Q: What does r²SCAN+rVV10 give for the (110) surface of Ca5Ga2As6 (Pbam)?
A: The surface energy is 0.86 J/m².

Task: estimate the r2SCAN result for a (10-11)-oriented Ti<sub>3</sub>C<sub>2</sub>As surface (P6<sub>3</sub>/mmc).
Answer: surface energy 1.91 J/m²